First-principles data

Formula	Case	Functional	Remark	Mean phonon-defect scattering rate (2 THz) [ns⁻¹]	Mean phonon-defect scattering rate (3 THz) [ns⁻¹]	Mean phonon-defect scattering rate (4 THz) [ns⁻¹]	Mean phonon-defect scattering rate (6 THz) [ns⁻¹]	Mean phonon-defect scattering rate (8 THz) [ns⁻¹]	Mean phonon-defect scattering rate (12 THz) [ns⁻¹]
beta-SiC	Zr_C, charge +2, Zr relaxed off the site, like an interstitial beside a vacancy, no free-carrier scattering, 1e20 defects/cm³	HSE06 (partly with r2SCAN force constants) + T-matrix and Boltzmann transport	the same calculation in r2SCAN missed its lab check on dopants that give free carriers; the defect's scattering is probably a little low; from a small supercell, whose images affect the defect strongly	1.3	9.7	66	440	240	210